- amorphous GeS2, reaction S-S + HBr → S-Br + H-S of one molecule with one S-S bond, at one 2.06 Å bond picked as typical, with the attacked S bonded to 1 S and 1 Ge, and the leaving S to 1 S and 1 Ge at an angle of 94° to the bond: r2SCAN+rVV10 (remark: this method missed its lab check on reaction energies; a learned potential made the glass) energy change on reaction, starting from the free gas and the gas-free glass (negative when favoured) 0.11 eV
- amorphous ZrO2, reaction Zr-O + CH3OH → Zr-OCH3 + H-O of one molecule with one Zr-O bond, at one 2.38 Å bond picked as typical, with the attacked Zr bonded to 6 O, and the leaving O to 4 Zr at angles of 86°, 92° and 92° to the bond: rev-vdW-DF2 on r2SCAN+rVV10 geometries (remark: the same calculation in r2SCAN+rVV10 missed its lab check on reaction energies; a learned potential made the glass; other bonds change too; the search is unsure in glasses with a metal; the molecule splits at another bond first) energy change on reaction, starting from the free gas and the gas-free glass (negative when favoured) 2.50 eV
- vitreous As2Se3, reaction As-Se + H2 → As-H + H-Se of one molecule with one As-Se bond, lowest among the bonds of this kind examined: r2SCAN+rVV10 (remark: this method missed its lab check on reaction energies; a learned potential made the glass) energy change on reaction, starting from the free gas and the gas-free glass (negative when favoured) 0.13 eV
- splitting of surface-bound Si3H8 into adsorbed SiH3SiHSiH3 and one hydrogen adatom on the silicon-terminated (111) face of NiSi2 precovered with 8.7 chlorine atoms per square nanometer, lateral cell area: 1.15 nm²: optB88-vdW//rev-vdW-DF2 (remark: not checked against measurements; the surface itself rearranges) Δ_rE for separately adsorbed species 0.84 eV
- CH3O* dissociation to CH3* + O* at the (100) surface of iridium: RPBE//rev-vdW-DF2 (remark: not checked against measurements) Δ_rE for separately adsorbed species -0.10 eV
- PtO(CH2CHCH2)* dissociation to Pt(CH2CHCH2)* + O* at the (111) surface of platinum: r2SCAN+rVV10//rev-vdW-DF2 (remark: this method puts whole depositions too far uphill) Δ_rE for separately adsorbed species -0.60 eV
- bare β-Si3N4(0001), reaction AlMe3 → AlMe2* + Me* (dissociative adsorption), lateral cell size 1.50 nm²: HSE06-D3(BJ)//r2SCAN+rVV10 (remark: not checked against measurements; other bonds change too) reaction energy ΔE (separated reactants → product) -6.32 eV
- unfunctionalized a-InGaZnO4, reaction SiH(NMe2)3 → SiH(NMe2)2* + NMe2* (dissociative adsorption), lateral cell size 1.16 nm²: rev-vdW-DF2//r2SCAN+rVV10 (remark: not checked against measurements; one patch of a glass that a learned potential made) reaction energy ΔE (separated reactants → product) -1.45 eV, energy of reaction from the separated reactants to the product, minimized over the sites tried -3.23 eV
- (2×1) Ge(100) with F on every dimer atom, one each, etch step (*Ge)2(*GeF)GeF + Br(g) → (*Ge)2GeBrF + *GeF• (Br• breaking the Ge-Ge dimer bond), A = 1.28 nm² per surface cell: RPBE//r2SCAN+rVV10 (remark: not checked against measurements; without the halogen atom's spin-orbit coupling) reaction energy relative to the separated reactants -1.40 eV
- fluorinated monoclinic HfO2(-111), with 18.3 F per nm², ligand transfer F* + Al(CH3)3 → CH3* + AlF(CH3)2, which hands CH3 to a top Hf atom (originally bonded to 5 F and 3 O; already with 1 CH3 in place of as many F), 1.31 nm² cell: rev-vdW-DF2//r2SCAN+rVV10 (remark: not checked against measurements; a surface atom is also pulled from its site; the product has a lower form; the starting surface has a lower form; the surface is metastable, as it has a lower form) reaction energy ΔE = E(separated products) − E(separated reactants) 0.70 eV, E_des(product) 2.15 eV
- In0.5Ga0.5As (110) surface, no adsorbates, etch step *InCl2 + Cl2(g) → *InCl2-Cl + Cl (on 1 As and 1 In), where Cl is shared with In (Cl2 splitting its Cl-Cl bond; once the site has reacted with 2 Cl2), A = 1.46 nm² per surface cell: HSE06-D3(BJ)//r2SCAN+rVV10 (remark: not checked against measurements; a surface atom is also pulled from its site; the alloy is an ordered stand-in; the reacting atom has left the lattice) reaction energy relative to the separated reactants -1.70 eV
- Ta(CH3O)2(NH2)* dissociation into Ta(CH3O)2* + NH2* on the nitrogen-terminated (10-11) surface of ε-TaN: RPBE//rev-vdW-DF2 (remark: this method puts whole depositions too far uphill) Δ_rE for separately adsorbed species -0.56 eV
- CH2-bridged OSG (SiCOH) with CH2 at 25% of the bridging sites (modeled as Si32C16O48H32), reaction Si-C + CH3OH → Si-OCH3 + H-C of one molecule with one Si-C bond, lowest among the bonds of this kind examined: rev-vdW-DF2 on r2SCAN+rVV10 geometries (remark: the same calculation in r2SCAN+rVV10 missed its lab check on reaction energies; the glass is a bond-switching model) energy change on reaction, starting from the free gas and the gas-free glass (negative when favoured) -1.20 eV
- vitreous Ga2O3, reaction Ga-O + HF → Ga-F + H-O of one molecule with one Ga-O bond, one bond chosen for a low-lying TS, d(Ga–O) = 1.84 Å, ∠Ga–O–Ga = 94° and 118° from this bond, 4 O on the attacked Ga, 3 Ga on the leaving O: rev-vdW-DF2 on r2SCAN+rVV10 geometries (remark: the same calculation in r2SCAN+rVV10 missed its lab check on reaction energies; a learned potential made the glass; other bonds change too; the search is unsure in glasses with a metal; the attacked bond doesn't fully break) energy change on reaction, starting from the free gas and the gas-free glass (negative when favoured) -0.70 eV
- decomposition of chemisorbed or physisorbed CH3CH2NHCH3 to surface-bound CH3CHNHCH3 and H on Co/Si-terminated CoSi2(110): optB88-vdW//rev-vdW-DF2 (remark: not checked against measurements) Δ_rE for separately adsorbed species -0.08 eV
- HCOOH* → CHOH* + O* on Mo(321) precovered with 9.0 CO/nm², lateral cell area: 1.11 nm²: RPBE//rev-vdW-DF2 (remark: not checked against measurements; the surface itself rearranges; the layer rearranges into a higher form than its reference, and a lower one may exist; the layer has a lower arrangement that the search missed; the search may have missed a lower arrangement of the layer) Δ_rE for separately adsorbed species 0.00 eV
- Ru(10-10) whose terrace holds 1.1 F atoms per nm², etch step *RuO2F + *F → RuO2F2(g) (the Ru is an adatom, and takes F from the terrace), A = 0.92 nm² per surface cell: r2SCAN+rVV10 (remark: not checked against measurements; its electronic state is in doubt; r2SCAN+rVV10's magnetism here may be an artefact; the initial surface has a lower form) ΔE_rxn (to adsorbed products) 0.96 eV
- NbSi2(10-12) surface reaction Si3H8* → SiH3SiHSiH3* + H* (Si-terminated slab, 13.7 at./nm² of preadsorbed Si), lateral cell area: 1.53 nm²: RPBE//rev-vdW-DF2 (remark: not checked against measurements; the layer has a lower arrangement that the search missed) Δ_rE for separately adsorbed species -0.97 eV
- α-AlF3(01-12), 5c site, ligand transfer F* + BCl3 → Cl* + BFCl2, which hands Cl to a top Al atom (originally bonded to 5 F), A = 1.92 nm² per surface cell: HSE06-D3(BJ)//r2SCAN+rVV10 (remark: not checked against measurements; the ligand ends on another atom) ΔE from the most strongly bound state found to the isolated products 1.06 eV
- stepped Si(001)-(2×1) with rebonded SB steps, Cl-terminated except at the reaction site, reaction Br* + H* → HBr(g) (recombinative desorption) at two neighbouring rebonded atoms at a step's foot (Ge-Br and Ge-H), lateral cell area of 4.73 nm²: rev-vdW-DF2//r2SCAN+rVV10 (remark: not checked against measurements) E_rxn to fully separated products 2.32 eV
- reaction HfH(cyclo[CCHCHCHCH])Cp(NH)* → HfHCp(NH)* + cyclo[CCHCHCHCH]* on Hf/N-terminated HfN(100): RPBE//rev-vdW-DF2 (remark: this method puts whole depositions too far uphill) Δ_rE for separately adsorbed species 0.79 eV
- H atom transfer from adsorbed C2H2 to the Al-terminated NiAl(100) surface, leaving CHC*: r2SCAN+rVV10//rev-vdW-DF2 (remark: not checked against measurements) Δ_rE for separately adsorbed species 0.42 eV
- H:GaP(001)-2×2, reaction Mg(C5H5)2(g) + H* → MgC5H5* + C5H6(g) (exchange with a surface group; the molecule's C atom bonds to the surface group's H atom, and the rest of the molecule stays on the surface) at a surface P atom, one hydrogen atom per dimer, 1.18 nm² surface cell: rev-vdW-DF2//r2SCAN+rVV10 (remark: not checked against measurements) net reaction energy including product desorption, from separated reactants to separated products 0.10 eV, product-complex energy relative to the separated reactants (products adsorbed, not yet desorbed) -0.12 eV, energy required to desorb the gaseous product 0.22 eV
- 7 at.% F-doped silica glass (SiOF) modeled as Si36F8O68, reaction Si-O + H2S → Si-SH + H-O of one molecule with one Si-O bond, single reaction site picked for a low TS: breaking bond 1.63 Å, first shell of attacked Si 4 O, first shell of leaving O 2 Si, angle at leaving atom 132°: r2SCAN on r2SCAN+rVV10 geometries (remark: the same calculation in r2SCAN+rVV10 missed its lab check on reaction energies; the glass is a bond-switching model) energy change on reaction, starting from the free gas and the gas-free glass (negative when favoured) 1.42 eV
- the reaction Ni(CH2CHCH2)2* → Ni(CH2CHCH2)(CH2CCH2)* + H* on Ni-terminated δ-Ni2Si(100) (axes b < a < c): RPBE//rev-vdW-DF2 (remark: this method puts whole depositions too far uphill) Δ_rE for separately adsorbed species 0.38 eV
- the reaction SiH2I2* → SiHI2* + H* on Si-terminated tetragonal MoSi2(112) precovered with 1.8 C6H6 per nm², 1.65 nm² cell: optB88-vdW//rev-vdW-DF2 (remark: not checked against measurements; an adsorbed state may be short-lived) Δ_rE for separately adsorbed species -0.90 eV
- SiHCl3(ads) → SiHCl2(ads) + Cl(ads) over Cp-precovered (1.9 per nm²) Co/Si-terminated CoSi(100), lateral cell area: 1.56 nm²: RPBE//rev-vdW-DF2 (remark: not checked against measurements) Δ_rE for separately adsorbed species -0.88 eV
- α-cristobalite SiO2(101) with single silanols (one OH per surface Si) at 4.9 per nm², reaction O-H* + O-SiCl3* → (O)2SiCl2* + HCl (later ligand exchange; following O-H* + SiCl4 → O-SiCl3* + HCl; the grafted Si is bonded to one O of the surface), lateral cell area of 1.63 nm²: ωB97M-V//r2SCAN+rVV10 (remark: not checked against measurements) E_rxn to fully separated products 0.26 eV, reaction energy with products still adsorbed -0.05 eV, energy required to desorb the gaseous product 0.31 eV
- AlCl3(ads) → AlCl2(ads) + Cl(ads) on Al/Cu-terminated η2-CuAl(001) in the b < c < a axis setting: RPBE//rev-vdW-DF2 (remark: this method puts whole depositions too far uphill) Δ_rE for separately adsorbed species 0.26 eV
- vitreous ZrSiO4, reaction Si-O + H2 → Si-H + H-O of one molecule with one Si-O bond, for one 1.59 Å Si–O bond chosen for a low-energy transition state, attacked Si bonded to 4 O, leaving O bonded to 1 Si and 1 Zr with a bond angle of 126°: PBE0-D3(BJ) on r2SCAN+rVV10 geometries (remark: the same calculation in r2SCAN+rVV10 missed its lab check on reaction energies; a learned potential made the glass; other bonds change too; the search is unsure in glasses with a metal; the attacked bond doesn't fully break) energy change on reaction, starting from the free gas and the gas-free glass (negative when favoured) 1.08 eV
- IrO2 (110) surface, no adsorbates, etch step *Ir + *OH + HBr(g) → *Ir-Br + H2O(g) (HBr turning OH into H2O; once the site has reacted with 1 HBr), A = 1.20 nm² per surface cell: RPBE//r2SCAN+rVV10 (remark: not checked against measurements) reaction energy ΔE = E(separated products) − E(separated reactants) 0.35 eV, minimum ΔE_rxn over the sites sampled (separated reactants → separated products) -0.26 eV, final-state energy before desorption, relative to the separated reactants -1.14 eV
- amorphous AlN, reaction Al-N + H2S → Al-SH + H-N of one molecule with one Al-N bond, lowest found in a search over such bonds: r2SCAN+rVV10 (remark: this method missed its lab check on reaction energies; a learned potential made the glass; the search is unsure in glasses with a metal; the attacked bond doesn't fully break) energy change on reaction, starting from the free gas and the gas-free glass (negative when favoured) 0.27 eV